First-principles data

DFT-PBEsol predicts that a neutral Al vacancy in FeAlF6 [R-3] (32-atom cell, from the pure elements) has an E_f of 11.30 eV. mBEEF gives a neutral O-site vacancy (next to 1 Mo and 1 Ti) in barium titanium molybdenum oxide Ba₃Ti₂MoO₉ [No. 164] (30-atom simulation cell, with respect to the elemental phases) (remark: doubtful: it includes the strain energy of another functional's geometry) an E_f of 6.01 eV. PET-OMat-S (machine-learned potential) gives neutral C on the Si site (site 5 of 12) in Si₆C [No. 160] (supercell size: 42 atoms, chemical potential limit: Si-rich) an E_f of -1.51 eV. mBEEF predicts that a neutral La vacancy in LaMn2Al2C [P4/mmm] (24-atom cell, from the pure elements) (remark: doubtful: it includes the strain energy of another functional's geometry) has an E_f of 2.70 eV. PET-OMat-S (machine-learned potential) gives a neutral Ge-on-As antisite in BeCdGe2As4 [I-4] (32-atom cell, from the pure elements) an E_f of 0.70 eV. r2SCAN+rVV10 predicts that a neutral Si-site vacancy (site 5 of 6) in iridium nickel silicide Ir₃Ni₅Si₈ [No. 8] (32-atom simulation cell, with respect to the elemental phases) has an E_f of 2.78 eV. DFT-HSE06 gives a neutral Ti vacancy in MgTiGa2 [P4/mmm] (32-atom cell, from the pure elements) (remark: doubtful: it includes the strain energy of another functional's geometry) an E_f of 1.28 eV. SCAN gives a neutral Pt interstitial in Ti3Pt4Si4 [C2/m] (33-atom cell, from the pure elements) (remark: doubtful: it includes the strain energy of another functional's geometry) an E_f of 0.84 eV. DFT-PBEsol gives a neutral Cs-site vacancy in ordered Cs₀.₅Li₀.₅I [No. 71] (32-atom simulation cell, with respect to the elemental phases) (remark: doubtful) an E_f of 4.17 eV. LDA+SOC predicts that a neutral Pa-site vacancy in protactinium phosphide PaP₂ [No. 129] (supercell size: 24 atoms, chemical potential limit: P-rich) (remark: doubtful: it includes the strain energy of another functional's geometry) has an E_f of 2.68 eV. DFT (LDA) gives neutral As on the Sb site in Al₆As₅Sb [No. 25] (48-atom simulation cell, with respect to the elemental phases) (remark: doubtful: it includes the strain energy of another functional's geometry) an E_f of -0.60 eV. DFT-HSE06 predicts that a neutral H interstitial in NiCu15 [P-6m2] (48-atom cell, Cu-rich) (remark: doubtful: it includes the strain energy of another functional's geometry) has an E_f of 0.08 eV. SOGGA gives a neutral La-site vacancy in La-Pd-Ni compound La₄PdNi [No. 124] (24-atom simulation cell, with respect to the elemental phases) (remark: doubtful: it includes the strain energy of another functional's geometry) an E_f of 1.62 eV. optB88-vdW gives a neutral Na-site vacancy in Cs-Na-Bi compound CsNa₂Bi [No. 59] (32-atom simulation cell, with respect to the elemental phases) (remark: doubtful: it includes the strain energy of another functional's geometry) an E_f of 1.02 eV. DFT-PBEsol predicts that a neutral Se vacancy (site 2 of 2) in Zn4Se3Te [Amm2] (32-atom cell, from the pure elements) has an E_f of 3.44 eV. DFT-r2SCAN predicts that a neutral Cs interstitial in cesium vanadium nitride CsVN₂ [No. 227] (32-atom simulation cell, with respect to the elemental phases) (remark: doubtful) has an E_f of 5.90 eV. rVV10 predicts that neutral S on the Pt site (next to 3 S and 3 Se) in SnPt₃S₄Se₄ [No. 8] (36-atom simulation cell, with respect to the elemental phases) (remark: doubtful) has an E_f of 1.92 eV. PET-OMat-S (machine-learned potential) predicts that neutral Ga on the Pd site in Ru-Pd-Ga compound RuPdGa₂ [No. 225] (32-atom simulation cell, with respect to the elemental phases) has an E_f of 2.16 eV. r2SCAN-L gives a neutral Y-site vacancy (next to 3 As and 3 Te) in Y₈As₃Te₄Se [No. 166] (32-atom simulation cell, with respect to the elemental phases) (remark: doubtful: it includes the strain energy of another functional's geometry) an E_f of 1.98 eV. DFT-r2SCAN predicts that neutral Pd on the Bi site (11-fold site) in Pd-Bi compound Pd₅Bi₂ [No. 2] (supercell size: 28 atoms, chemical potential limit: Bi-rich) has an E_f of 1.36 eV. rev-vdW-DF2 predicts that a neutral S vacancy (next to 5 Pb and 1 Sn) in Pb6CdSnS8 [P2/m] (32-atom cell, from the pure elements) (remark: doubtful: it includes the strain energy of another functional's geometry) has an E_f of 2.48 eV. DFT-HSE06 predicts that a neutral Sb-site vacancy in a sheet of SbAsO₃ (30-atom simulation cell, with respect to the elemental phases) has an E_f of 4.21 eV. DFT (LDA) gives a neutral Ca-site vacancy (8-fold site) in Ca-Ir-Sn compound Ca₃IrSn₃ [No. 2] (28-atom simulation cell, with respect to the elemental phases) (remark: doubtful: it includes the strain energy of another functional's geometry) an E_f of 3.28 eV. DFT (LDA) gives a neutral N-site vacancy (site 4 of 8) in scandium gallium aluminum nitride ScGa₅Al₂N₈ [No. 8] (32-atom simulation cell, with respect to the elemental phases) (remark: doubtful: it includes the strain energy of another functional's geometry) an E_f of 5.01 eV. DFT (LDA) gives a neutral Te vacancy (site 1 of 2) in Cd5S2Te3 [Imm2] (30-atom cell, from the pure elements) (remark: doubtful: it includes the strain energy of another functional's geometry) an E_f of 3.01 eV. DFT-PBEsol predicts that neutral Sc on the Sn site in Y-Sc-Sn compound YScSn [No. 129] (24-atom simulation cell, with respect to the elemental phases) has an E_f of 3.11 eV. DFT-PBEsol predicts that a neutral Sb vacancy (4-fold site) in Sr2LaRh4Sb3 [P-4m2] (30-atom cell, from the pure elements) has an E_f of 3.19 eV. SevenNet-l3i5 (machine-learned potential) predicts that a neutral N interstitial in CsCdN3O6 [R3] (33-atom cell, from the pure elements) has an E_f of 1.21 eV. DFT-r2SCAN predicts that a neutral Ag-site vacancy (site 2 of 3) in Mg-Ag-In compound Mg₄Ag₃In [No. 123] (64-atom simulation cell, with respect to the elemental phases) has an E_f of 0.63 eV. DFT-PBEsol predicts that a neutral Si-site vacancy (site 5 of 5) in Ge₈Si₅C₃ [No. 8] (48-atom simulation cell, with respect to the elemental phases) has an E_f of 2.37 eV. DFT-HSE06 gives a neutral Te-site vacancy in gold copper gallium telluride AuCu₂GaTe₄ [No. 121] (32-atom simulation cell, with respect to the elemental phases) (remark: doubtful: it includes the strain energy of another functional's geometry) an E_f of 1.06 eV. optB88-vdW gives neutral N at an interstitial site in Sr-Mg-Al compound SrMg₆Al₂ [No. 123] (72-atom simulation cell, with respect to the elemental phases) (remark: doubtful: it includes the strain energy of another functional's geometry) an E_f of -1.48 eV.